Simulation summary

SrIn<sub>2</sub>N<sub>2</sub> (R-3m)
functional: AMSET without the carriers' screening of phonons (r²SCAN's bands fitted to HSE06's, with spin-orbit coupling)
AMSET-calculated hole mobility μ<sub>h</sub> at room temperature: 204 cm2/V·s
AMSET power factor S²σ at optimal hole doping at room temperature: 9.4 μW/(cm K²)
Seebeck coefficient calculated with AMSET at room temperature and a hole concentration of 10¹⁹ cm⁻³: 257 μV K⁻¹
ZT_max (p-type, T = 300 K, κ<sub>ph</sub> assumed): 0.27
second-best-axis μ<sub>p</sub> at room temperature computed with AMSET: 27 cm2/V·s
polar optical phonon scattering rate of holes in the pure crystal at room temperature: 19.5 per ps

Rb2SnP2 (Ibam)
functional: AMSET without the carriers' screening of phonons (r²SCAN's bands fitted to HSE06's, with spin-orbit coupling)
AMSET-calculated hole mobility μ<sub>h</sub> at room temperature: 5 cm2/V·s
AMSET power factor S²σ at optimal hole doping at room temperature: 1.3 μW/(cm K²)
Seebeck coefficient calculated with AMSET at room temperature and a hole concentration of 10¹⁹ cm⁻³: 335 μV K⁻¹
ZT_max (p-type, T = 300 K, κ<sub>ph</sub> assumed): 0.04
second-best-axis μ<sub>p</sub> at room temperature computed with AMSET: 5 cm2/V·s
polar optical phonon scattering rate of holes in the pure crystal at room temperature: 260.8 per ps

SnSi<sub>2</sub>Te<sub>6</sub> (C2/c), temperature: 300, bands: hse06, carriers: holes, doping: 19
functional: AMSET without the carriers' screening of phonons (r²SCAN's bands fitted to HSE06's, with spin-orbit coupling)
AMSET-calculated hole mobility μ<sub>h</sub> at room temperature: 104 cm2/V·s
second-best-axis μ<sub>p</sub> at room temperature computed with AMSET: 79 cm2/V·s
ratio of POP to total scattering rate for holes in the pristine crystal at room temperature: 97 %
polar optical phonon scattering rate of holes in the pure crystal at room temperature: 39.6 per ps
hole drift mobility μ computed using AMSET at a carrier density of 10¹⁹ cm⁻³ and 300 K: 66 cm2/V·s
electrical conductivity σ computed with AMSET for 10¹⁹ cm⁻³ hole doping at room temperature: 106 S/cm

Mg2GeSe4 (Pnma)
functional: AMSET without the carriers' screening of phonons (r²SCAN's bands fitted to HSE06's, with spin-orbit coupling)
AMSET-calculated hole mobility μ<sub>h</sub> at room temperature: 20 cm2/V·s
AMSET power factor S²σ at optimal hole doping at room temperature: 2.8 μW/(cm K²)
Seebeck coefficient calculated with AMSET at room temperature and a hole concentration of 10¹⁹ cm⁻³: 271 μV K⁻¹
ZT_max (p-type, T = 300 K, κ<sub>ph</sub> assumed): 0.07
second-best-axis μ<sub>p</sub> at room temperature computed with AMSET: 24 cm2/V·s
polar optical phonon scattering rate of holes in the pure crystal at room temperature: 85.5 per ps

SrGa<sub>2</sub>N<sub>2</sub> (R-3m)
functional: AMSET without the carriers' screening of phonons (r²SCAN's bands fitted to HSE06's, with spin-orbit coupling)
AMSET-calculated hole mobility μ<sub>h</sub> at room temperature: 311 cm2/V·s
AMSET power factor S²σ at optimal hole doping at room temperature: 5.9 μW/(cm K²)
Seebeck coefficient calculated with AMSET at room temperature and a hole concentration of 10¹⁹ cm⁻³: 179 μV K⁻¹
ZT_max (p-type, T = 300 K, κ<sub>ph</sub> assumed): 0.17
second-best-axis μ<sub>p</sub> at room temperature computed with AMSET: 90 cm2/V·s
polar optical phonon scattering rate of holes in the pure crystal at room temperature: 16.2 per ps

rock-salt BaO (Fm-3m), temperature: 300, carriers: holes, doping: 19
functional: AMSET in r²SCAN with spin-orbit coupling
AMSET-calculated hole mobility μ<sub>h</sub> at room temperature: 8 cm2/V·s
Seebeck coefficient calculated with AMSET at room temperature and a hole concentration of 10¹⁹ cm⁻³: 385 μV K⁻¹
AMSET power factor S²σ at optimal hole doping at room temperature: 33.5 μW/(cm K²)

CdI2-type SiS<sub>2</sub> (P-3m1), temperature: 300, bands: hse06, carriers: holes, doping: 19
functional: AMSET without the carriers' screening of phonons (r²SCAN's bands fitted to HSE06's, without spin-orbit coupling)
AMSET-calculated hole mobility μ<sub>h</sub> at room temperature: 80 cm2/V·s
second-best-axis μ<sub>p</sub> at room temperature computed with AMSET: 100 cm2/V·s
ratio of POP to total scattering rate for holes in the pristine crystal at room temperature: 67 %
polar optical phonon scattering rate of holes in the pure crystal at room temperature: 24.4 per ps
hole drift mobility μ computed using AMSET at a carrier density of 10¹⁹ cm⁻³ and 300 K: 30 cm2/V·s
electrical conductivity σ computed with AMSET for 10¹⁹ cm⁻³ hole doping at room temperature: 48 S/cm

CaSc<sub>2</sub>Te<sub>4</sub> (C2/m), temperature: 300, bands: hse06, carriers: holes, doping: 19
functional: AMSET without the carriers' screening of phonons (r²SCAN's bands fitted to HSE06's, with spin-orbit coupling)
AMSET-calculated hole mobility μ<sub>h</sub> at room temperature: 135 cm2/V·s
second-best-axis μ<sub>p</sub> at room temperature computed with AMSET: 162 cm2/V·s
ratio of POP to total scattering rate for holes in the pristine crystal at room temperature: 98 %
polar optical phonon scattering rate of holes in the pure crystal at room temperature: 47.4 per ps
hole drift mobility μ computed using AMSET at a carrier density of 10¹⁹ cm⁻³ and 300 K: 84 cm2/V·s
electrical conductivity σ computed with AMSET for 10¹⁹ cm⁻³ hole doping at room temperature: 134 S/cm

wurtzite-stannite Cu<sub>2</sub>HgGeS<sub>4</sub>, temperature: 300, bands: hse06, carriers: holes, doping: 19
functional: AMSET without the carriers' screening of phonons (r²SCAN's bands fitted to HSE06's, with spin-orbit coupling)
AMSET-calculated hole mobility μ<sub>h</sub> at room temperature: 21 cm2/V·s
second-best-axis μ<sub>p</sub> at room temperature computed with AMSET: 22 cm2/V·s
ratio of POP to total scattering rate for holes in the pristine crystal at room temperature: 96 %
polar optical phonon scattering rate of holes in the pure crystal at room temperature: 74.5 per ps
hole drift mobility μ computed using AMSET at a carrier density of 10¹⁹ cm⁻³ and 300 K: 16 cm2/V·s
electrical conductivity σ computed with AMSET for 10¹⁹ cm⁻³ hole doping at room temperature: 26 S/cm